Computed values

formula  functional  remark  relative stability of substitutional Pd (energy above the lowest-energy Pd state there) [eV]  energy of the Pd_Ir–V_Ir pair relative to the most stable Pd state there [eV]
Pd diffusion along the Σ11 [11̄0] symmetric tilt boundary with a (113) boundary plane in fcc Ir  r2SCAN meta-GGA  this method missed its lab check  0.00  1.26